First-principles data

| Crystal | Symmetry | Case | Method | Remark | Result | observed |
|---|---|---|---|---|---|---|
| CrCoSeTe | P3m1 | - | PBEsol | - | net moment 1.21 μB per atom | - |
| intermetallic Zr₁₀AlIn₆Sn | P-31m | - | SevenNet-l3i5 (machine-learned potential) | - | volume 22.3 Å³ per atom | - |
| Pb2ScVO6 | Amm2 | on the lattice of Pb2ScNbO6 | r2SCAN | - | hole mass (harmonic mean over directions) 0.677 m_e | - |
| cubic TiC | - | +2% biaxial strain in the (111) plane | PBE | - | density of states at the Fermi level 0.159 states/eV per atom; energy relative to the unstrained cell 12.98 meV/atom; mean in-plane stress, positive in tension 9.940 GPa | - |
| LiScAlNbO₆ | Pm | - | r2SCAN | doubtful | mean electron mass 4.79 electron masses | - |
| In₂GaPAs₂ | Imm2 | - | PBE | - | volume 26.5 Å³ per atom | - |
| hafnium zirconium oxide HfZrO₄ | C2/m | +0.5% biaxial strain in the (010) plane | MACE-MPA-0 (machine-learned potential) | - | volume 11.2 Å³ per atom | - |
| In3AlP3As | Aem2 | -0.5% uniaxial strain along [010] | PBEsol | - | longest distance from In to its first shell of neighbours 2.621 Å; mean transverse strain 0.139 % | - |
| mercury sulfide HgS | P6₃mc | - | r2SCAN | doubtful | elastic constant C44 11.29 GPa; Poisson's ratio (Hill average) 0.395; longitudinal speed of sound in a polycrystal 3.201 km/s; transverse speed of sound in a polycrystal 1.334 km/s; elastic Debye temperature 151.6 K | HgS (cinnabar, P3121): longitudinal speed of sound = 2.4 km/s, transverse speed of sound = 1.27 km/s; HgS (phase not stated): Debye temperature = 152 K (calorimetric, extrapolated to 0 K) |
| intermetallic FeCo₂ | P-3m1 | - | r2SCAN | - | density of states within about 0.2 eV of the Fermi level 0.669 states/eV per atom; mean Fermi velocity 4.297 10⁵ m/s; spin polarisation near the Fermi level -61.72 %; largest spin moment on one atom 2.712 μB | - |
| TaSi₂C₃ | P3m1 | +1% biaxial strain in the (0001) plane, other dimensions held | PBEsol | - | mean distance to the nearest neighbour 1.943 Å; shortest distance from Ta to its first shell of neighbours 2.047 Å; longest distance from Ta to its first shell of neighbours 2.157 Å | - |
| LaLuAl2O6 | R32 | - | PBEsol | - | volume 10.4 Å³ per atom | - |
| cobalt nickel silicide CoNiSi₄ | P4/mmm | - | PET-OMat-S (machine-learned potential) | - | lowest optical phonon at the zone centre (negative if imaginary) 160.6 cm⁻¹ | - |
| intermetallic TiMn₄Al₈ | I4/mmm | - | MACE-MPA-0 (machine-learned potential) | - | shear modulus (Hill average) 71.70 GPa; Young's modulus (Hill average) 173.2 GPa; elastic constant C11 241.6 GPa; elastic constant C12 28.95 GPa; elastic constant C13 43.56 GPa; elastic constant C33 177.7 GPa | - |
| strontium titanium hafnium oxide Sr₂TiHfO₆ | I4/m | - | PBEsol | doubtful | hole mass (harmonic mean over directions) 1.885 m_e | - |
| lanthanum titanium iron oxide La₂TiFeO₆ | P4/mmm | at 5 GPa | rVV10 | - | density of states at the Fermi level 0.258 states/eV per atom; spin polarisation near the Fermi level -69.03 % | - |